First-principles data

4H-silicon carbide (space group P6₃mc), C interstitial (Cᵢ), net magnetization 1 μB (q = -1), 0 μB (q = -2)
functional: DD-r²SCAN
remark: such barriers missed their lab check, and real ones can be far lower
classical electron-capture energy barrier from the crossing of the configuration-coordinate curves, initial charge -1: 0.01 eV
Marcus barrier for conduction-band electron capture by the -1 charge state: 0.01 eV

baddeleyite-type hafnium oxide, F-H pair (F_O–Hᵢ), at the O site with 3 Hf neighbors (average distance 2.08 Å), spin moment 1 μB in the +1 charge state and 0 μB in the 0 charge state, with the 0 charge state in a metastable structure
functional: DD-r²SCAN
remark: one charge is never the lowest (negative U); a lower electronic state was found; such barriers missed their lab check, and real ones can be far lower
classical electron-capture energy barrier from the crossing of the configuration-coordinate curves, initial charge +1: 0.00 eV
Marcus barrier for conduction-band electron capture by the +1 charge state: 0.01 eV

IGZO (space group P2/m), Ga vacancy (V_Ga), ordered cation arrangement, net magnetization 1 μB (q = 0), 0 μB (q = -1)
functional: HISS
remark: one charge is never the lowest (negative U); the same atoms are lower as another defect; such barriers missed their lab check, and real ones can be far lower
classical electron-capture energy barrier from the crossing of the configuration-coordinate curves, initial charge 0: 0.00 eV
Marcus barrier for conduction-band electron capture by the 0 charge state: 0.00 eV
Marcus barrier for valence-band hole capture by the -1 charge state: 0.10 eV

diamond cubic silicon (space group Fd3̄m), vacancy (V_Si), net magnetization 0 μB (q = 0), 1 μB (q = -1)
functional: HSE06
remark: the spin is unsure; from an extrapolated curve; such barriers missed their lab check, and real ones can be far lower
classical electron-capture energy barrier from the crossing of the configuration-coordinate curves, initial charge 0: 0.02 eV

β-gallium oxide (space group C2/m), C-on-O substitution (C_O), at the O site with 3 Ga neighbors (average distance 1.91 Å), spin moment 0 μB in the +4 charge state and 1 μB in the +3 charge state, with the +4 charge state in a metastable structure
functional: DD-r²SCAN
remark: it has rearranged away from the named sites; one charge is never the lowest (negative U); an unsure charge correction; the host also self-traps holes; such barriers missed their lab check, and real ones can be far lower
classical thermal barrier for hole capture from the 1D configuration-coordinate model, starting charge state +3: 0.24 eV
Marcus barrier for valence-band hole capture by the +3 charge state: 0.23 eV

α-quartz silica (space group P3₂21), S-vacancy pair (S_O–V_O), spin magnetic moments of 1 and 0 μB in charge states -1 and -2, respectively, metastable in charge state -2
functional: DD-r²SCAN
remark: the same atoms are lower as another defect; such barriers missed their lab check, and real ones can be far lower
classical electron-capture energy barrier from the crossing of the configuration-coordinate curves, initial charge -1: 0.32 eV
Marcus barrier for conduction-band electron capture by the -1 charge state: 0.23 eV

β-silicon nitride (space group P6₃/m), C interstitial defect (Cᵢ), spin magnetic moments of 1 and 0 μB in charge states -1 and -2, respectively, metastable in charge state -1
functional: HISS
remark: from an extrapolated curve; such barriers missed their lab check, and real ones can be far lower
classical thermal barrier for hole capture from the 1D configuration-coordinate model, starting charge state -2: 1.27 eV

α-alumina, Hf-on-Al substitution (Hf_Al), net magnetization 0 μB (q = +1), 1 μB (q = 0)
functional: HISS
remark: such barriers missed their lab check, and real ones can be far lower
classical electron-capture energy barrier from the crossing of the configuration-coordinate curves, initial charge +1: 0.16 eV
Marcus barrier for conduction-band electron capture by the +1 charge state: 0.16 eV

hexagonal gallium nitride, Os-on-Ga substitution (Os_Ga), net magnetization 1 μB (q = +2), 0 μB (q = +1)
functional: HSE06
remark: from an extrapolated curve; such barriers missed their lab check, and real ones can be far lower
classical thermal barrier for hole capture from the 1D configuration-coordinate model, starting charge state +1: 0.14 eV

zincblende Si₀.₅Ge₀.₅, W-on-Si substitution (W_Si), ordered compound, not a random alloy, M_tot(q = 0) = 2 μB, M_tot(q = -1) = 1 μB
functional: HISS
remark: the same atoms are lower as another defect; the spin is unsure; such barriers missed their lab check, and real ones can be far lower
classical electron-capture energy barrier from the crossing of the configuration-coordinate curves, initial charge 0: 0.01 eV
Marcus barrier for conduction-band electron capture by the 0 charge state: 0.01 eV